Calculated properties

- Ag(111) + 13.9 N/nm² (adsorbed on the bare surface), 0.86 nm² cell: r²SCAN+rVV10 (remark: a rebuilt layer, which a real surface needn't reach; the slab may be too thin) initial-state mean Bader charge of the surface silver atoms that go on to bond 2 added N 0.00 e, ⟨q_Bader⟩ after modification, surface Ag coordinated by 2 added N 0.36 e, mean interatomic distance, prior to modification, along the Ag–Ag back bonds that stay intact, for surface Ag binding 2 added N 2.880 Å, mean Ag–Ag back-bond length after modification, intact back bonds of surface Ag bonded to 2 added N 3.003 Å
- initially bare 4H-SiC(11-20), after adsorbing 7.5 I per nm², 1.07 nm² cell: r²SCAN+rVV10 initial-state mean Bader charge of the surface silicon atoms that go on to bond 1 added I 2.75 e, ⟨q_Bader⟩ after modification, surface Si coordinated by 1 added I 2.66 e, ⟨d(Si–C)⟩ of the intact back bonds before modification for surface Si bonded to 1 of the added I atoms 1.792 Å, mean bond distance from surface Si carrying 1 added I to its back-bonded C neighbors, intact bonds, after modification 1.845 Å
- Rh(100) + 27.9 F/nm² (adsorbed on the bare surface), 1.15 nm² cell: r²SCAN+rVV10 (remark: a rebuilt layer, which a real surface needn't reach; its electronic state is in doubt; r2SCAN+rVV10's magnetism here may be an artefact) average Bader charge before modification on lifted surface Rh bonded to 6 added F -0.04 e, post-modification mean Bader charge, lifted surface Rh bonded to 6 added F 1.65 e, initial (pre-modification) average length of the surviving Rh–Rh back bonds of a lifted surface Rh that gains 6 F from the added atoms 2.678 Å, avg. d(Rh–Rh) of intact backbonds after modification (lifted surface Rh bound to 6 added F) 2.866 Å
- structurally rearranged, initially clean (001) face of monoclinic ZrO2 that has adsorbed 11.2 HF molecules per square nanometer, 1.07 nm² cell: r²SCAN+rVV10 (remark: a rebuilt layer, which a real surface needn't reach) initial-state mean Bader charge of the surface zirconium atoms that go on to bond 2 added F 2.62 e, ⟨q_Bader⟩ after modification, surface Zr coordinated by 2 added F 2.75 e, ⟨d(Zr–O)⟩ of the intact back bonds before modification for surface Zr bonded to 2 of the added F atoms 2.133 Å, mean bond distance from surface Zr carrying 2 added F to its back-bonded O neighbors, intact bonds, after modification 2.200 Å
- initially clean TiO2-terminated tetragonal SrTiO3(001) slab with 14.9 HCl per square nanometre adsorbed, 1.21 nm² cell: r²SCAN+rVV10 (remark: a rebuilt layer, which a real surface needn't reach) initial-state mean Bader charge of the surface strontium atoms that go on to bond 3 added Cl 1.62 e, ⟨q_Bader⟩ after modification, surface Sr coordinated by 3 added Cl 1.64 e, ⟨d(Sr–O)⟩ of the intact back bonds before modification for surface Sr bonded to 3 of the added Cl atoms 2.714 Å, mean bond distance from surface Sr carrying 3 added Cl to its back-bonded O neighbors, intact bonds, after modification 2.649 Å
- initially bare Pd(111), after adsorbing 15.3 Cl per nm², 0.79 nm² cell: r²SCAN+rVV10 (remark: a rebuilt layer, which a real surface needn't reach; its electronic state is in doubt; r2SCAN+rVV10's magnetism here may be an artefact) initial-state mean Bader charge of the surface palladium atoms that go on to bond 1 added Cl 0.02 e, ⟨q_Bader⟩ after modification, surface Pd coordinated by 1 added Cl 0.09 e, mean interatomic distance, prior to modification, along the Pd–Pd back bonds that stay intact, for surface Pd binding 1 added Cl 2.751 Å, mean Pd–Pd back-bond length after modification, intact back bonds of surface Pd bonded to 1 added Cl 2.768 Å